First-principles data

At the LDA level, the (112̄0) surface plane of CoZnAsBr (space group #160) (3.5 Å thin film) shows a work function of 4.70 eV.

According to r2SCAN, the (100) surface of NbNiAl2 (space group I-4m2) (5.7 Å film) has a work function of 4.29 eV.

At the PW91 level, the (001) surface plane of fcc cobalt (3.5 Å thin film) shows a work function of 4.64 eV. Experiment gives Co (fcc, Fm-3m) a work function of 5 eV.

At the r2SCAN level, the (111) surface of VIr3 (space group Pm-3m) (8.8 Å film) shows a work function of 5.41 eV.

At the vdW-DF-cx level, a two-dimensional crystal of GeSSe (space group #11) (3 monolayers) shows a work function of 5.71 eV.

At the PBE level, the (112̄0) surface plane of CoPtSi₄ (space group #166) (5.8 Å thin film) shows a work function of 4.87 eV.

At the PBE level, I_S in a sheet of hafnium disulfide (HfS₂) (1 out of 24) (remark: doubtful) shows a work function of 5.04 eV.

According to r2SCAN, the (010) surface plane of SnSi₅C₂ (space group #8) (8.9 Å thin film) has a work function of 4.87 eV.

According to PBEsol, the (001) surface of MgCuAl2 (space group Cmcm) (3.5 Å film) has a work function of 4.16 eV.

At the PBEsol level, the (100) surface plane of AgCu₂Al₃ (space group #5) (4.5 Å thin film) shows a work function of 4.53 eV.

According to r2SCAN, the (110) surface plane of Ni₃Cd₂Sn₂ (space group #12) (8.0 Å thin film) has a work function of 4.08 eV.

At the r²SCAN+SOC level, the (11-20) surface of PTaC2 (space group R3m) (12.1 Å film) shows a work function of 3.66 eV.